Computed values

With LAK on r²SCAN geometries, we obtain for an O atom (bonded to 3 In and 1 Ga; 3.97 Å from the defect) at interstitial H (charge -1; as a hydroxyl; nearest metals Ga at 2.4 Å, Ga at 2.7 Å, In at 2.7 Å, Ga at 2.8 Å and Ga at 3.1 Å) in a-In–Ga–Zn–O with cation ratio In:Ga:Zn = 2:1:1 (remark: such values missed their lab check; a learned potential made the glass; the structure isn't a minimum in HSE06; it may ionize in a larger cell; metals trap two of the electrons, and in HSE06 such forms are almost never as stable as charge +1) an oxygen-17 quadrupolar coupling C_Q of 0.55 MHz.